Formula  Space group  Method  Theoretical band gap [eV]  expt.
orthorhombic BaSc2Te4 (barium scandium telluride)  Pnma, No. 62  r²SCAN+rVV10  0.66  -
monoclinic LaMgSiO4F  C2/c, No. 15  DFT-HSE06  7.26  -
SrMg2AlN3  Pnnm  DD-RSH-CAM with spin-orbit coupling  3.60  -
trigonal Cs3KW2O8 (cesium potassium tungsten oxide)  P-3m1, No. 164  r²SCAN+U  5.56  -
cubic Li6MgTe4 (lithium magnesium telluride)  Fd-3m, No. 227  DFT-HSE06  3.29  -
ThRh3  Pm-3m  DFT-r2SCAN  0.00  band gap 0 eV (AuCu3 type, metallic, no gap)
triclinic NbXeF7  P-1, No. 2  DD-RSH-CAM with spin-orbit coupling  7.77  -
NaLa2Sb3O11  Pn-3  DFT-r2SCAN  1.84  -
rhombohedral Cu31O16 (copper oxide)  R-3m, No. 166  DFT-r2SCAN  0.00  -
Fe6CuAlC  F-43m  DFT-r2SCAN  0.00  -
orthorhombic KNaTiGeO5  Cmme, No. 67  DFT-HSE06  5.13  -
orthorhombic BaAlON  Cmce, No. 64  DFT-HSE06  3.11  -
trigonal HfZr2TiFe6Al2  P3m1, No. 156  DFT-r2SCAN  0.00  -
rhombohedral NaBa7Bi3Se3 (sodium barium bismuth selenide)  R3, No. 146  DFT-r2SCAN  1.23  -
CaMg4O5  C2/m  DFT-r2SCAN  5.23  -
cubic Li3GaN2 (lithium gallium nitride)  Ia-3, No. 206  DFT-HSE06  3.74  optical gap 4.15 eV (optical absorbance)